Ga2CuPd6 [P42/mnm] was studied in r2SCAN, where its bulk modulus B_0 equals 176 GPa.

Within r2SCAN, Zr6SnBi [Amm2] is found to have a bulk modulus B_0 of 104 GPa.

Au3NiHf2 [P4mm] was studied in r2SCAN, where its bulk modulus B_0 equals 175 GPa.

Within r2SCAN, Bi5Gd3O12 [I-43m] is found to have a bulk modulus B_0 of 66 GPa.

Within r2SCAN+rVV10, C30H20Co2N6O8 [P-1] is found to have a bulk modulus B_0 of 18 GPa.

Within r2SCAN, Al3RuNb2 [P63/mmc] is found to have a bulk modulus B_0 of 179 GPa.

Within r2SCAN, Ga6Co5 [Immm] is found to have a bulk modulus B_0 of 153 GPa.

Ga5Mn2Y [I4/mmm] was studied in r2SCAN, where its bulk modulus B_0 equals 83 GPa.